First-principles data

low-density amorphous InGaZnO4 (4.75 g/cm³), O atom (bonded to 4 Zn; 3.62 Å from the defect) at an O vacancy (charge +2; the missing O was bonded to 1 In and 2 Ga; nearest metals In at 2.5 Å, Ga at 2.6 Å, Ga at 2.8 Å, Zn at 3.3 Å and Zn at 3.3 Å) / DFT-r2SCAN (remark: not checked against measurements; a learned potential made the glass; without the cell's charged background, about 0.2 eV higher per unit of positive charge; with the core hole its sign may differ) / initial-state O 1s core-level shift (CLS) from the mean O binding energy in the defect-free film: 0.18 eV / initial-state contribution to the O 1s binding energy shift, referenced to the same atom with no defect present: 0.24 eV